First-principles data

Q: What does DFT-r2SCAN give for LaEuAl2O6 (space group Imm2)?
A: The magnetic moment is 0.6 μB per atom.

Task: estimate the DFT-HSE06 result for rhombohedral CsPbF3.
Answer: magnetic moment 0.0 μB per atom

Task: estimate the DFT-HSE06 result for AgTaMo2S6 (space group Cm).
Answer: magnetic moment 0.0 μB per atom

Q: What does r2SCAN+U give for V(OH)Br (space group I41md)?
A: The magnetic moment is 0.0 μB per atom.

Q: What does rev-vdW-DF2 give for AgBiTe2 (space group R-3m)?
A: The magnetic moment is 0.0 μB per atom.

Q: What does DFT-PBE give for CaCuBi (space group P63/mmc)?
A: The magnetic moment is 0.0 μB per atom.

Q: What does r2SCAN+rVV10 give for Hf3As2S4 (space group P-3m1)?
A: The magnetic moment is 0.0 μB per atom.

Task: estimate the DFT-r2SCAN result for LuMgBC2 (space group Cm).
Answer: magnetic moment 0.0 μB per atom

Q: What does r2SCAN+D4 give for (SF2)(SOF2) (space group P1)?
A: The magnetic moment is 0.0 μB per atom.

Task: estimate the r2SCAN+U result for BiCoO3 (space group Cc).
Answer: magnetic moment 0.0 μB per atom

Task: estimate the DFT-r2SCAN result for LiRhO2 (space group Fd-3m).
Answer: magnetic moment 0.0 μB per atom

Task: estimate the DFT-PBE result for beta-MoB2.
Answer: magnetic moment 0.0 μB per atom

Task: estimate the DFT-PBE result for double perovskite Ba2MnMoO6 (space group Fm-3m).
Answer: magnetic moment 0.0 μB per atom

Q: What does DFT-r2SCAN give for ordered In0.25Ga0.25Al0.5Sb (space group I-4)?
A: The magnetic moment is 0.0 μB per atom.

Task: estimate the DFT-PBE result for Gd6CoTe2 (space group P-62m).
Answer: magnetic moment 5.0 μB per atom

Task: estimate the vdW-DF3-opt2 result for Bi2CuS2Cl3 (space group C2/m).
Answer: magnetic moment 0.0 μB per atom

Task: estimate the DFT-r2SCAN result for Ti3Fe9Si4 (space group Pm-3m).
Answer: magnetic moment 0.2 μB per atom

Q: What does DFT-r2SCAN give for Mn2Rh4PtAlB2 (space group P2/m)?
A: The magnetic moment is 0.0 μB per atom.

Q: What does r2SCAN+rVV10 give for AlSeCl7 (space group P3)?
A: The magnetic moment is 0.0 μB per atom.

Task: estimate the r2SCANh result for Lu2CdSnO6 (space group Pm).
Answer: magnetic moment 0.0 μB per atom

Task: estimate the HSE06+D3 result for MnNb2S4 (space group Pc).
Answer: magnetic moment 0.0 μB per atom

Q: What does DFT-PBE give for CeFe2B5C (space group Imm2)?
A: The magnetic moment is 0.0 μB per atom.

Task: estimate the r2SCAN+U result for Ba2FeRuO6 (space group R-3m).
Answer: magnetic moment 0.0 μB per atom

Task: estimate the rev-vdW-DF2 result for ScOCl (space group P4/nmm).
Answer: magnetic moment 0.0 μB per atom